Q: What does r²SCAN give for Co₅Al₄Si (P4/mmm)?
A: The net magnetization is 0.17 μB per atom.

Q: What does GGA-PBEsol give for Fe₆IrSi (R3̄m) (on the lattice of Fe6IrGa)?
A: The net magnetization is 1.77 μB per atom.

Q: What does HSE give for BaTaCoO6 (P312) (spins up-up-down)?
A: The net magnetization is 0.07 μB per atom.

Q: What does rev-vdW-DF2 give for VInSbF₆ (P3) (spins up-up-down)?
A: The net magnetization is 0.11 μB per atom.

Task: estimate the MGGAC result for Pd₂Co₃In₃ (P6̄2m).
Answer: net magnetization 0.66 μB per atom

Task: estimate the r2SCAN+SOC result for BiFe2AlO6 (P4/mmm).
Answer: net magnetization 0.70 μB per atom

Q: What does PBEsol+SOC give for Co₃IrN (Pm3̄m)?
A: The net magnetization is 0.92 μB per atom.

Task: estimate the r²SCAN result for NaLiVF6 (P312).
Answer: net magnetization 0.11 μB per atom

Q: What does GGA-PBEsol give for Co₄PtAl₃ (P4mm)?
A: The net magnetization is 0.61 μB per atom.

Task: estimate the AM05 result for Fe₂ZnGa (I4/mmm).
Answer: net magnetization 0.00 μB per atom

Task: estimate the r²SCAN result for MnCo₂In₃ (P4/mmm).
Answer: net magnetization 0.93 μB per atom

Q: What does GGA-PBEsol give for CrNbO₃ (R3̄c)?
A: The net magnetization is 0.92 μB per atom.

Task: estimate the rVV10 result for HfVPt₂Se₈ (P2/m) (spins alternating (100) planes).
Answer: net magnetization 0.00 μB per atom

Q: What does GGA-PBEsol give for MnPd₄Pt (C2/m)?
A: The net magnetization is 0.00 μB per atom.

Q: What does N12 give for SrAcFeO₄ (I4mm) (spins up-up-down)?
A: The net magnetization is 0.21 μB per atom.

Q: What does HSE give for Mn6Te5S (R3) (+1.6% uniaxial strain along [11-20])?
A: The net magnetization is 0.00 μB per atom.

Task: estimate the r²SCAN result for Cr4AlN3 (P63/mmc).
Answer: net magnetization 1.30 μB per atom

Task: estimate the HSE result for MnGeF₄ (C2/c).
Answer: net magnetization 0.83 μB per atom

Task: estimate the HISS result for Mn3Fe7Co2Pd2 (P4mm) (on the lattice of Mn3Fe7Pt2Pd2).
Answer: net magnetization 2.66 μB per atom

Task: estimate the r²SCAN result for Ti₂FePd₉ (P4/mmm).
Answer: net magnetization 0.38 μB per atom

Task: estimate the r²SCAN result for Cr₂InTaO₆ (R3).
Answer: net magnetization 0.20 μB per atom

Task: estimate the r²SCAN result for YNi₂TaO₆ (R3).
Answer: net magnetization 0.00 μB per atom

Q: What does r²SCAN give for Ca₂CoRh₃ (R3̄m)?
A: The net magnetization is 0.43 μB per atom.

Task: estimate the r²SCAN result for Cs₂NaVI₆ (P3̄m1).
Answer: net magnetization 0.20 μB per atom

Q: What does r²SCAN give for FeCo₄Si (C2/m) (on the lattice of FeCo4Ga)?
A: The net magnetization is 1.49 μB per atom.

Q: What does GGA-PBEsol give for Ba₂MnP₂O₈ (C2/m) (-0.8% biaxial strain in the (001) plane)?
A: The net magnetization is 0.38 μB per atom.

Task: estimate the DFT-LDA result for CoPt2Zn (P4mm).
Answer: net magnetization 0.44 μB per atom

Q: What does r²SCAN give for FeCo₂Ga (Fm3̄m) (-1.6% biaxial strain in the (001) plane)?
A: The net magnetization is 1.28 μB per atom.
As measured, unstrained FeCo2Ga (Fm-3m) has a saturation moment per atom of 1.29 μB (at 4.2 or 5 K).

Q: What does GGA-PBEsol give for Mn₂Fe₃Co₅ (P4/mmm) (remark: doubtful)?
A: The net magnetization is 0.80 μB per atom.

Task: estimate the MVS result for Co₆BGe₂ (P6̄2m).
Answer: net magnetization 0.83 μB per atom

Q: What does PBEsol+SOC give for Sc₂FeCo₃ (R3̄m) (-1.6% biaxial strain in the (0001) plane)?
A: The net magnetization is 0.43 μB per atom.

Task: estimate the r²SCAN result for Fe₃Au₈ (C2/m) (spins ferromagnetic).
Answer: net magnetization 0.92 μB per atom